Al1 Li1 Ni3 O5 (No. 12), start: r²SCAN by spin-polarised G0W0@r2SCAN (with PBEsol+U's spin-orbit coupling added) → r2SCAN+G0W0 band gap with SOC 4.12 eV, conduction band edge spin splitting (r2SCAN+G0W0 with SOC) 0.00 eV, spin-orbit-corrected offset of the lowest empty d level above E$_C$ in single-shot GW starting from r2SCAN 0.00 eV
Cr1 Ge1 O6 Sb1 (No. 102), start: r²SCAN by spin-polarised G0W0@r2SCAN (with r2SCAN+U's spin-orbit coupling added) → r2SCAN+G0W0 band gap with SOC 3.37 eV, conduction band edge spin splitting (r2SCAN+G0W0 with SOC) 0.00 eV, spin-orbit-corrected offset of the lowest empty d level above E$_C$ in single-shot GW starting from r2SCAN 0.72 eV
Mo1 O3 Y1 (No. 62), start: r²SCAN by spin-polarised G0W0@r2SCAN (with r2SCAN+U's spin-orbit coupling added) → r2SCAN+G0W0 band gap with SOC 2.42 eV, conduction band edge spin splitting (r2SCAN+G0W0 with SOC) 0.00 eV, spin-orbit-corrected offset of the lowest empty d level above E$_C$ in single-shot GW starting from r2SCAN 0.00 eV